Task: estimate the DD-r²SCANH with spin-orbit coupling result for BiAl(AsO3)(BO3) (P1, #1).
Answer: calculated Eg 5.58 eV

Task: estimate the r2SCAN result for LuAlF6 (R-3, #148).
Answer: mean atomic volume 14.1 Å3/atom

Task: estimate the r2SCAN result for Si2Sb2H7 (P-1, #2).
Answer: density 2.43 g/cm³, E_hull (compound itself excluded from the hull) 67 meV atom⁻¹ and cohesive energy (E_coh) 2.73 eV atom⁻¹

Q: What does HSE06 give for CsNbTeO6 (P312, #149)?
A: The formation energy from the elements is -1.85 eV atom⁻¹.

Q: What does r2SCAN give for Cu5CdV2O12 (Pn-3, #201)?
A: The rigidity modulus is 71 GPa and the Young's modulus is 191 GPa.

Q: What does r2SCAN give for Li7Mg8Zn18Ga7O40 (P1, #1)?
A: The net magnetic moment μ is 0.00 μB/atom.

Q: What does HSE06 give for zircon-type YCrO4?
A: The formation energy from the elements is -2.59 eV atom⁻¹.

Q: What does r2SCAN give for the (010) surface of Nb10ZnAl4 (P2/m)?
A: The surface energy γ is 2.32 J m⁻².

Q: What does r2SCAN give for NaHf4N5 (Immm, #71)?
A: The formation energy from the elements is -1.76 eV atom⁻¹.

Task: estimate the r²SCAN+rVV10 result for Cs12Cd6Te11 (Cm, #8).
Answer: density 4.67 g/cm³, E_hull (compound itself excluded from the hull) 37 meV atom⁻¹ and cohesive energy (E_coh) 2.58 eV atom⁻¹

Q: What does r2SCAN give for Ti2OsO6 (P42/mnm, #136)?
A: The calculated Eg^dir is 0.56 eV.

Q: What does HSE06 give for Tl3InO6 (R-3, #148)?
A: The formation energy from the elements is -0.83 eV atom⁻¹.

Q: What does r2SCAN give for the (10-11) surface of Sr3Sc2Te2O12 (R-3) (remark: may be polar)?
A: The surface energy γ is 1.37 J m⁻².

Task: estimate the r2SCAN result for LiMnSc3HfTe8 (R3m) (remark: the magnetic order is undecided).
Answer: net magnetic moment μ 0.36 μB/atom

Experimentally, Tl2WO4 (phase not stated) has a formation enthalpy of -1159 kJ/mol (298 K).
Q: What does r²SCAN+rVV10 give for Tl2WO4 (C2, #5)?
A: The formation energy from the elements is -1.76 eV atom⁻¹.

Task: estimate the r2SCAN result for Mg3Co2Ge (Fd-3m).
Answer: formation energy from the elements -0.10 eV atom⁻¹